amorphous indium gallium oxide with an atomic In:Ga ratio of 1:2, In atom (neighbours O at 2.08, 2.10, 2.14, 2.14 and 2.45 Å; nearest metal Ga at 2.99 Å; 2.11 Å from the defect) at an O vacancy (charge +2; the missing O was bonded to 2 In and 1 Ga; nearest metals In at 2.1 Å, Ga at 2.2 Å, In at 2.5 Å, In at 2.9 Å and In at 3.1 Å) by r²SCAN (remark: such values missed their lab check, which had only other elements; a learned potential made the glass; includes a lasting rearrangement of the glass) => quadrupole coupling C_Q of ¹¹⁵In 353 MHz, field-gradient asymmetry η 0.16
MoI4* → MoI3* + I* on H-precovered, Si-terminated Mo3Si(110) (14.8 H/nm²), simulation cell of 1.35 nm² in the surface plane by RPBE//rev-vdW-DF2 (remark: the layer rearranges into a higher form than its reference, and a lower one may exist; an adsorbed state may be short-lived) => activation barrier from the adsorbed reactant 0.56 eV
decomposition of adsorbed Ir(acac)3 to adsorbed Ir(acac)2 and adsorbed acetylacetonate on the iridium (211) surface precovered with 4.4 aluminum atoms per square nanometer, 1.82 nm² cell, acac: acetylacetonate by rev-vdW-DF2 (remark: DFT didn't follow the whole path) => Ir-O distance in the transition state (breaking bond) 2.02 Å, magnitude of the transition state's imaginary frequency (rigid slab) 143 cm-1, net Bader charge on the adsorbate in the transition state -1.26 e, zero-point correction to the forward barrier -0.05 eV
NiAl [#221], defect pair of copper and off-center oxygen, each replacing one nickel atom,, CsCl structure, 108-atom host supercell by r²SCAN => Cu-O distance (in the most stable configuration found) 2.06 Å
α-AlF3(01-12) with one added AlF3 unit, ligand transfer F* + NbCl5 → Cl* + NbFCl4, which hands Cl to the added Al atom (originally bonded to 5 F), 1.92 nm² cell by HSE06-D3(BJ)//r2SCAN+rVV10 (remark: not checked against measurements) => energy of the most strongly bound state found (relative to the separated reactants) -1.80 eV, reaction energy (from the most strongly bound state found to the separated products) 1.88 eV
diamond cubic Si, I on a lattice site, charge state +2, 1 unpaired electron, free-carrier scattering neglected by r2SCAN + T-matrix and Boltzmann transport (remark: this method missed its lab check on dopants that give free carriers; leaves out scattering by the defect's spin or reorientation) => lattice thermal conductivity at 300 K (1e17 defects/cm³) 163 W/(m K), lattice thermal conductivity at 300 K (1e18 defects/cm³) 154 W/(m K), lattice thermal conductivity at 300 K (1e19 defects/cm³) 117 W/(m K), lattice thermal conductivity at 300 K (1e20 defects/cm³) 55.1 W/(m K)
4H-SiC, vanadium incorporated on the Si sublattice next to a vacancy on the Si sublattice, 4H polytype, charge -2, spin 1/2, on the hexagonal site of Si and the quasi-cubic site of Si, about C1 symmetry, nucleus: C with 3 Si at 1.79 to 1.81 Å, 3.31 Å from the atom with the most spin by HSE06 (remark: the ground state is unsure) => principal ¹³C hyperfine value (smallest in size) 40.0 MHz, principal ¹³C hyperfine value (middle in size) 40.2 MHz, principal ¹³C hyperfine value (largest in size) 90.6 MHz, core-polarization part of the isotropic ¹³C hyperfine coupling -18.8 MHz
SiH3Cl adsorbed on Si-terminated TaSi2(10-12) precovered with 9.2 Cl per nm², simulation cell of 1.53 nm² in the surface plane by rev-vdW-DF2 (remark: the surface itself rearranges; the layer rearranges into a lower form than its reference; may include a further rebuilding of the surface; the layer is metastable) => Si-H bond length within the adsorbate 1.49 Å, Si-Cl bond length within the adsorbate 2.07 Å
amorphous In-Zn oxide (In:Zn = 2:1), O atom (bonded to 4 In; 3.26 Å from the defect) at an O vacancy with one H 4.4 Å away (charge -1; as H on metal; the missing O was bonded to 2 In and 2 Zn; the metals nearest to the vacant site are In at 1.8 Å, In at 2.0 Å, Zn at 2.2 Å, Zn at 3.2 Å and In at 3.5 Å) by r²SCAN (remark: not checked against measurements; a learned potential made the glass; the structure isn't a minimum in HSE06; it may ionize in a larger cell; metals trap two of the electrons, and in HSE06 such forms are almost never as stable as charge +1; without the cell's charged background, about 0.2 eV higher per unit of positive charge; with the core hole its sign may differ) => initial-state O 1s binding-energy shift (relative to its element's mean in the defect-free film) 0.03 eV, initial-state O 1s binding-energy shift (relative to the same atom without the defect) -0.05 eV
hydroxylated bixbyite Y2O3(111), with 3.1 bridging OH per nm², etch step *Y + *OH + HF(g) + HF(g) → *Y-F + HF(g) + H2O(g) (HF turning OH into H2O, with a second HF as the proton's relay), 1.94 nm² cell by ωB97M-V//r2SCAN+rVV10 (remark: not checked against measurements) => reaction energy (from the separated reactants to the separated products) -0.60 eV
amorphous In-Ga-Zn oxide (In:Ga:Zn = 10:1:1), O atom (neighbours Ga at 1.92 Å (which has 4 O), In at 2.10 Å (6 O), In at 2.13 Å (5 O); 2.61 Å from the defect) at interstitial H (charge -1; as H on metal; nearest metals Ga at 1.6 Å, In at 2.9 Å, In at 3.1 Å, Zn at 3.2 Å and In at 3.3 Å) by HSE06 ΔSCF on r2SCAN geometries (remark: not checked against measurements; a learned potential made the glass; the structure isn't a minimum in HSE06; usually not the lowest form at this charge; without the cell's charged background, about 0.2 eV higher per unit of positive charge) => core-level O 1s binding-energy shift (relative to its element's mean in the defect-free film) -0.10 eV
amorphous indium gallium zinc oxide with an atomic ratio of In:Ga:Zn = 1:1:2, O atom (bonded to 2 In and 1 Zn; 3.90 Å from the defect) at interstitial H (charge -1; as a hydroxyl; nearest metals Zn at 2.4 Å, In at 2.6 Å, In at 2.7 Å, Ga at 2.9 Å and Zn at 2.9 Å) by r²SCAN (remark: not checked against measurements; a learned potential made the glass; it may ionize in a larger cell; metals trap two of the electrons, and in HSE06 such forms are almost never as stable as charge +1; includes a lasting rearrangement of the glass; without the cell's charged background, about 0.2 eV higher per unit of positive charge; with the core hole its sign may differ) => initial-state O 1s binding-energy shift (relative to its element's mean in the defect-free film) -0.23 eV, initial-state O 1s binding-energy shift (relative to the same atom without the defect) 0.04 eV
aminated monoclinic HfO2(001), with 3.8 bridging NH2 and 3.8 bridging OH per nm², F atom (bonded to Si; accepting an H bond from N) of intact adsorbed SiF4, coverage 0.95 per nm² by r2SCAN+rVV10 (remark: the surface is metastable, as it has a lower form) => bond length F-Si 1.59 Å, hydrogen-bond length from H to its acceptor (accepted from N) 1.96 Å, height above the adsorbate-free surface's top heavy atom 2.1 Å
a-Al2O3/a-In3GaZn2O8 stack, Ga atom (bonded to 4 O at 1.78 to 1.92 Å; 2.6 Å from the defect's centre; 0.9 Å into the amorphous In3GaZn2O8 from the interface) at an O vacancy with added H (charge +3; 0.9 Å into the amorphous In3GaZn2O8 from the interface) in a stack by HSE06 ΔSCF (remark: atoms' shifts narrowly missed their lab check; one small model of the interface; includes a wider rearrangement of the stack; atoms move off their sites; the passivant doesn't stay bonded at the defect) => core-level Ga 2p binding-energy shift (relative to the same atom without the defect) 1.03 eV
substitutional gallium (Ga_Si) near the interface in an amorphous SiO2-on-InGaZnO4 stack, both layers amorphous, 0.3 Å into the amorphous SiO2 from interface 2, at a site bonded to 4 O, Fermi level at the VBM of amorphous InGaZnO4, against α-Ga and Si by HSE06 (remark: one site in one model; a hybrid's energy for a metal is a doubtful reference; not checked against measurements) => formation energy (charge +1) 4.48 eV, formation energy (charge 0) 5.00 eV, formation energy (charge -1) 5.87 eV
initially bare Ru(10-10), after adsorbing 1.1 Cl per nm², reaction Cl(g) → Cl(surface), 0.92 nm² cell by RPBE//r2SCAN+rVV10 (remark: r2SCAN+rVV10 missed its lab check; its electronic state is in doubt; r2SCAN+rVV10's magnetism here may be an artefact) => mean reaction energy (from zero up to this coverage) -3.51 eV
the gas-phase dissociative ionization e⁻ + In(OH)(Me-amd)2 → In(Me-amd)2⁺ + OH + 2 e⁻, Me-amd: N,N'-dimethylacetamidinato by B2GP-PLYP-D3(BJ)//ωB97X-D3(BJ) (remark: not checked against measurements) => thermochemical threshold energy at 0 K 8.70 eV
bare Co(0001), C atom (bonded to H and 2 C; one of 2 alike) of intact adsorbed CoCp2, coverage 1.19 per nm² by PBEsol ΔSCF on r2SCAN+rVV10 geometries (remark: not checked against measurements; partly dissociated, with a bond stretched by over 18%; at best metastable, as a reacted form is lower) => core-level C 1s binding-energy shift (relative to C bonded to 4 H in gaseous CH4, after adding the adsorbate-free surface's work function) -1.64 eV
perovskite-type KNbO3, (110) film, 0% epitaxial strain, R3m structure, pseudocubic cell with a ≤ b by r2SCAN+rVV10 (remark: not checked against measurements; one mode may be slightly unstable) => lattice constant a 4.008 Å, lattice constant b 4.009 Å, lattice constant c 4.007 Å, volume per formula unit 64.38 Å³, mean bond angle at the anions that join octahedra 171.6 degrees, largest deviation of a cell angle from 90° 0.1 degrees
amorphous In-Ga-Zn oxide (In:Ga:Zn = 5:1:6), Zn atom (bonded to 4 O at 1.93 to 1.98 Å), defect-free, quenched sample 7 by r2SCAN with semicore states (remark: such values missed their lab check; a learned potential made the glass) => quadrupole coupling C_Q of ⁶⁷Zn 17.6 MHz
gas-phase reaction cyclo[C(CO)CHCHCHCH] → cyclo[CCHCHCHCH] + CO by a collision-limit estimate on ωB97M(2)//PBE0-D3(BJ) with Lindemann falloff (remark: not checked against measurements; the products need a change of spin) => log10 of an upper bound on the rate constant in s⁻¹ (300 °C, in 100 Pa of N2) -9.0
shorted capacitor of tetragonal (P4mm) BaTiO3 (001) between Ru(0001) electrodes, 11 cation planes thick, ending in BaO, hcp Ru strained to fit the film, single domain by r2SCAN+rVV10 (remark: not checked against measurements) => lower principal strain of the electrode to fit the film (positive if tensile) -2.1 %, higher principal strain of the electrode to fit the film (positive if tensile) 1.8 %
short-circuited W(110)/Pca2_1-HfO2(001)/W(110) heterostructure, 8 cation planes thick, bcc W strained to fit the film, abrupt single-domain model, polarization counted from cubic fluorite, with 1/2 O added for each outermost cation at its top interface by r2SCAN+rVV10 (remark: not checked against measurements) => difference between the polarities in the two interfaces' mean electron barrier (polarized up minus down) -0.19 eV, energy difference between the polarities (polarized up minus down) -0.04 J/m², voltage on the top electrode that makes both polarities equally stable (to first order) 0.04 V
zinc blende GeSi, Sc incorporated on the Si sublattice by HSE06 (remark: this charge state isn't settled) => distance from the Sc atom to its nearest neighbour, Ge (charge 0) 2.58 Å, displacement of the Sc atom from the lattice site (charge 0) 0.60 Å, distance from the Sc atom to its nearest neighbour, Ge (charge -1) 2.54 Å, displacement of the Sc atom from the lattice site (charge -1) 0.25 Å